| Compound | Symmetry | System | Functional | Remark | Result |
|---|---|---|---|---|---|
| CdSnPAs | I212121 | +2% biaxial strain in the (100) plane | r2SCAN | - | lowest optical phonon at the zone centre (negative if imaginary) 53.49 cm⁻¹ |
| Bi4Se4IBr2Cl | Cm | - | r²SCAN+D3(BJ) | - | hole mass (harmonic mean over directions) 2.585 m_e; highest zone-centre vibration of the computed cell 183.7 cm⁻¹; energy of mixing from Bi2Se2IBr and Bi2Se2BrCl in the Pm structure 3.068 meV/atom |
| 8H-ZnS | - | +1.6% biaxial strain in the (11-20) plane | PBEsol | - | energy relative to the unstrained cell 4.253 meV/atom; mean in-plane stress, positive in tension 2.209 GPa |
| Mn-Pd compound MnPd5 | Cmmm | - | r2SCAN | - | magnetic moment 0.9 μB/atom |
| Cu-In compound Cu7In | Fm-3m | on the lattice of Pt7In | mBEEF | - | density of states within about 0.2 eV of the Fermi level 0.241 states/eV per atom |
| ordered In0.4Al0.6P0.4Sb0.6 | R3m | - | r²SCAN+SOC | - | calculated band gap 0.0 eV |
| ordered ZnGe0.5Si0.5N2 | Pm | - | r2SCAN | - | mean distance from the Ge site to its 4 nearest neighbours 1.890 Å |
| lithium hafnium rhodium silicide LiHfRhSi | F-43m | - | r2SCAN | doubtful | hole mass (harmonic mean over directions) 0.616 m_e |
| strontium aluminum silicide SrAl3Si | I4mm | - | PBEsol | - | resistivity at 300 K 19 μΩ cm |
| potassium barium tantalum oxide KBaTa2O6 | Fm-3m | - | PBEsol+SOC | - | density of states within about 0.2 eV of the Fermi level 0.162 states/eV per atom |
| B19 TiPt | Pmma | -1% biaxial strain in the (001) plane | HSE06 | - | calculated band gap 0.0 eV |
| SrCa2NAs | P4/mmm | - | PET-MAD-S 1.6+D3(BJ) (machine-learned potential) | - | shear modulus (Hill average) 49.28 GPa; Young's modulus (Hill average) 116.9 GPa; elastic constant C11 147.1 GPa; elastic constant C12 27.62 GPa; elastic constant C13 18.44 GPa; elastic constant C33 136.8 GPa |
| Mo-Rh-Al compound MoRh2Al | I4/mmm | - | MACE-MPA-0 (machine-learned potential) | - | volume 14 Å³/atom |
| NaSbSe2 | R-3m | - | PET-OMat-S (machine-learned potential) | - | lowest optical phonon at the zone centre (negative if imaginary) 60.78 cm⁻¹ |
| ordered Ta1.5Nb0.5Mo | P4/mmm | - | r2SCAN | - | density of states within about 0.2 eV of the Fermi level 0.935 states/eV per atom; Drude plasma energy (mean over directions) 6.937 eV; Drude plasma energy (in the basal plane) 7.554 eV; Drude plasma energy (along c) 5.500 eV; resistivity times mean free path, ρλ (mean over directions) 6.502 10⁻¹⁶ Ω m²; resistivity times mean free path, ρλ (in the basal plane) 5.435 10⁻¹⁶ Ω m² |
| ordered Ga0.8Al0.2As0.2Sb0.8 | R3m | - | HISS | doubtful | calculated band gap 0.3 eV |